Simulation summary

Within ωB97X-D3(BJ), gaseous TiCl4(OH2)⁻ (doublet, anion of: aquatetrachlorotitanium) is found to have a largest Cl-Ti-O angle of 174 degrees.

gaseous TiCl4(OMe2)⁻ (doublet, anion of: tetrachloro(dimethyl ether)titanium) was studied in ωB97X-D3(BJ), where its largest Cl-Ti-O angle equals 176 degrees.

gaseous TiCl3(OiPr)⁺ (doublet, cation of: trichloro(isopropoxo)titanium) was studied in ωB97X-D3(BJ) (remark: the ion is at best metastable), where its largest Cl-Ti-O angle equals 109 degrees.